Formula & Space group & Case & Theory & Calculated energy gap between occupied and unoccupied states [eV] \\
\hline
rutile TiO$_2$ & P4$_2$/mnm & vanadium-for-titanium substitution, sublattice concentration 1/8 & DFT-PBEsol & 0.032 \\